First-principles data

Formula; Space group; Functional; Computed VBM–CBM gap [eV]
Pb4S2SeTe; R3m; BLYP; 0.65